## SnTi2 in P-62m, No. 189
r2SCAN results
ΔHf: -0.29 eV/atom

## Ni5Cu7 in P-3m1, (0001) surface
r2SCAN results
surface energy: 1.56 J/m2

## AlCd2CuTe4 in Pmn21, No. 31
HSE06+D3 results
ΔHf: -0.43 eV/atom

## Pd5SiZr in P4/mmm, No. 123
r2SCAN results
V/N: 15.7 Å³/atom